compound & system & functional & remark & ground-state Bader charge of Pt [e] & Pt Bader charge (core-hole state, incl. hole charge) [e] \\
\hline
adsorbate-free Pt(111) & surface Pt atom (bonded to 9 Pt, and to O of the adsorbate; level with the adsorbate-free surface's top heavy atom; one of 2 alike) beside the adsorbed product of the step OMe* → H2C=O* + H* (earlier: OMe is adsorbed alone), coverage 0.94 per nm² & r2SCAN on r2SCAN+rVV10 geometries & the program warned about the relaxation's electronic state; the product may have lower forms & 0.14 & 0.16 \\